{"compound": "Y,Si-codoped polar orthorhombic (Pca2_1) ZrO2 with Y on 12.5% and Si on 6.25% of the cation sites and compensating vacancies on 3.12% of the O sites", "system": "mechanically free, single Zr26Y4Si2O62 SQS, monodomain, long axis as 1, polarization as 3, sign of P taken from the fluorite reference", "method": "DFT-r2SCAN", "remark": "not checked against measurements", "piezoelectric modulus e33 [C/m²]": -0.79, "piezoelectric modulus e31 [C/m²]": -0.53, "piezoelectric modulus e32 [C/m²]": -0.98, "piezoelectric modulus e15 [C/m²]": 0.09, "piezoelectric modulus e24 [C/m²]": 0.80}
{"compound": "Be and Hf co-doped wurtzite GaN (8.33% and 8.33% of cation sites, respectively)", "system": "zero pressure, one Ga40Be4Hf4N48 SQS, single-domain state", "method": "DFT-r2SCAN", "remark": "not checked against measurements", "piezoelectric modulus e33 [C/m²]": 0.90, "piezoelectric modulus e31 [C/m²]": -0.40, "piezoelectric modulus e15 [C/m²]": -0.24, "e31,eff of a substrate-clamped thin film [C/m²]": -0.67}
{"compound": "Ba-substituted polar orthorhombic HfO2 with Ba on 6.25% of cation sites and 3.12% of the O sites vacant to compensate it", "system": "film orientation (111), biaxial strain -2%, alloy model: one Hf30Ba2O62 SQS, domain state: single, tensor axes: 1 = long axis, 3 = P direction from the fluorite reference", "method": "DFT-r2SCAN", "remark": "not checked against measurements", "piezoelectric modulus e33 [C/m²]": -2.06, "piezoelectric modulus e31 [C/m²]": -1.70, "piezoelectric modulus e32 [C/m²]": -2.30, "piezoelectric modulus e15 [C/m²]": -0.44, "piezoelectric modulus e24 [C/m²]": 0.46}
{"compound": "Na and Sc co-doped wurtzite ZnO (8.33% and 8.33% of cation sites, respectively)", "system": "zero pressure, one Zn40Na4Sc4O48 SQS, single-domain state", "method": "r2SCAN+rVV10", "remark": "not checked against measurements", "piezoelectric modulus e33 [C/m²]": 1.50, "piezoelectric modulus e31 [C/m²]": -0.63, "piezoelectric modulus e15 [C/m²]": -0.46, "e31,eff of a substrate-clamped thin film [C/m²]": -1.60}